First-principles data

* 4H-SiC [P63mc], Ge on Si's site next to a vacancy of C, on the hexagonal site of Si and the quasi-cubic site of C, net spin 0 μB at charge +2 and 1 μB at charge +1: DD-r²SCAN (remark: the carrier changes its orbital on the way; such barriers missed their lab check, and real ones can be far lower) Marcus barrier for electron capture in charge state +2 0.64 eV, classical hole capture barrier at charge +1 from the configuration coordinate diagram 0.59 eV, non-radiative hole-capture barrier by Marcus theory, starting from charge state +1 0.60 eV